crystal & space group & case & theory & remark & result \\
\hline
PbCdTe2 & P3m1 & - & PBEsol & without LO-TO splitting & highest Γ-point phonon frequency 145 1/cm \\
Ta3Rh5 & Cmmm & -2.4% biaxial strain in the (010) plane & PBEsol & - & theoretical bandgap 0.00 eV \\
Pu$_{2}$Pd$_{2}$In & P4/mbm & - & PBEsol & not the ground state & formation enthalpy -0.57 eV per atom \\
La₃AuN₃ & P4/mmm & +0.75% strain applied along the [100] axis & PBEsol & - & DOS within ~0.2 eV of E$_{F}$ 0.265 states/eV per atom; strain energy 0.481 meV/atom; σ$_{uniaxial}$ (tensile > 0) 1.159 GPa \\